Simulation summary

## BaSi2Zn2 in I4/mmm
r2SCAN meta-GGA results
E_form: -0.35 eV atom⁻¹

## BH4Li in I-42m
r2SCAN meta-GGA results
E_form: -0.35 eV atom⁻¹
experimental value: BH4Li (Pnma): formation enthalpy -46.37 kcal/mol (298 K)